Simulation summary

According to r²SCAN+rVV10, SiH3(NMe2) adsorbed on bare Ti(0001) (coverage 0.84 per nm², reacted: split into SiC2H6N (on Ti) and 3 × H (on Ti), 3 Si-H bonds opened) (remark: the slab's magnetism is unchecked; the slab's magnetism is probably much exaggerated) has a ΔΦ_ads of -0.36 eV and an absolute value of the Hirshfeld magnetic moment on the adsorbate of 0.08 μB.